crystal & symmetry & case & method & remark & result \\
\hline
Ag$_{3}$In & P6$_{3}$/mmc, No. 194 & - & DFT-PBEsol & - & density of states within about 0.2 eV of the Fermi level 0.297 states/eV per atom \\
Ag$_{2}$AuGaLa$_{4}$ & R-3m, No. 166 & - & mTASK & - & density of states within about 0.2 eV of the Fermi level 0.525 states/eV per atom \\
AuSbSn$_{3}$ & P2$_{1}$/c, No. 14 & - & DFT (r2SCAN) & doubtful: it includes the strain energy of another functional's geometry & energy of formation 0.06 eV/atom \\
AgCu$_{3}$S$_{4}$Se$_{2}$Sn$_{2}$ & P1, No. 1 & - & DFT-PBEsol & - & volume 21.5 Å³/atom \\
T′-phase CuLa$_{2}$O$_{4}$ & - & selenium on the oxygen site (4-fold site), 1 in 20 & DFT (r2SCAN) & - & lattice constant a 4.050 Å; lattice constant c 12.76 Å; mean distance from the doped site to its 4 nearest neighbours 2.743 Å; change in volume per atom 4.099 % \\
BrLuO & - & tellurium on the bromine site in a sheet, 25% Te & WC & doubtful & work function 5.77 eV \\
ZrGe2O6 & P-31m & (10-11) surface, 12.4 Å film & DFT (LDA) & - & electron affinity 4.23 eV \\
LaZnAl & Imm2 & neutral La vacancy (site 1 of 2), 24-atom cell, from the pure elements & DFT-PBEsol & - & defect formation energy 2.65 eV \\
PtTi$_{4}$Zr & Cmmm, No. 65 & - & DFT-PBEsol & - & density of states within about 0.4 eV of the Fermi level 1.245 states/eV per atom; energy of mixing from Ti5Pt and Zr5Pt in the Cmmm structure 4.815 meV/atom \\
Au$_{6}$Mn$_{2}$Pd$_{3}$ & C2/m, No. 12 & (0 0 1) facet, 9.8 Å film & DFT (r2SCAN) & - & work function 4.86 eV \\
AlBaGa$_{2}$Zn & I-4m2, No. 119 & neutral aluminum-on-gallium antisite defect, 25-atom cell & DFT (r2SCAN) & - & density of states within about 0.4 eV of the Fermi level 0.319 states/eV per atom \\
CdGaNO & Pca2$_{1}$, No. 29 & mercury on the gallium site, 1 in 8 & DFT (LDA) & - & net spin moment of the cell 1 μB; largest spin moment on one atom 0.484 μB \\
La$_{5}$SnTe$_{4}$ & I4/m, No. 87 & - & DFT (r2SCAN) & - & lattice constant a 10.32 Å; lattice constant c 6.512 Å; density 6.333 g/cm³; mean distance to the nearest neighbour 3.228 Å; shortest distance between two atoms 3.199 Å \\
CoFe$_{5}$Hf$_{4}$Mn$_{2}$ & C2/m, No. 12 & - & DFT-PBEsol & - & volume 13.5 Å³/atom \\
ordered In$_{0.5}$Ga$_{0.5}$Te & P3m1, No. 156 & 2D sheet, 1 layer & HSEsol & - & calculated smallest direct gap 2.059 eV \\
VCuAl & I4mm & neutral V-on-Al antisite, 27-atom cell & DFT (r2SCAN) & - & mean outward shift of the defect site's first shell of neighbours -0.011 Å; largest shift of a host atom 0.101 Å \\
AsBaCu & I4$_{1}$md, No. 109 & (1 1 0) facet, 4.7 Å film & MACE-MPA-0 (machine-learned potential) & - & surface energy 0.54 J/m2 \\
Mg3ZnO4 & Cm & (010) surface, 4.9 Å film & hybrid DFT (HSE06) & - & surface energy 1.37 J/m2 \\
Ba2Pd6GaAs & R-3m & neutral Ga interstitial, 30-atom cell & hybrid DFT (HSE06) & doubtful: the average over energy may be far from the value at the Fermi level itself, and can even change the other way & density of states within about 0.4 eV of the Fermi level 0.233 states/eV per atom \\
Ag$_{3}$Ga$_{4}$PdSr$_{2}$ & P-4m2, No. 115 & - & DFT-PBEsol & - & density of states within about 0.4 eV of the Fermi level 0.495 states/eV per atom \\
Hg$_{3}$STe$_{2}$ & Imm2, No. 44 & (1 0 0) facet, 6.7 Å film & r2SCAN+D4 & - & surface energy 0.26 J/m2 \\
orthorhombic perovskite GeO$_{3}$Zn & - & (1 0 0) facet, 5.1 Å film & SevenNet-0 (machine-learned potential) & - & surface energy 0.65 J/m2 \\
ordered HgS$_{0.2}$Se$_{0.2}$Te$_{0.6}$ & Cm, No. 8 & bismuth on the tellurium site (site 3 of 3), 1 in 9 & optB88-vdW & doubtful: it includes the strain energy of another functional's geometry & substitution energy 1.00 eV \\
Cu$_{4}$MgPt & F-43m, No. 216 & indium on the magnesium site, 1 in 4 & DFT (r2SCAN) & doubtful & substitution energy 0.65 eV \\